Computed values

Mn₂SSe [P3m1], -0.8% biaxial strain in the (10-10) plane / PBE (remark: not the ground state; doubtful: the gap is so narrow that the bands may be crossed or inverted) / computed band-gap energy 0.12 eV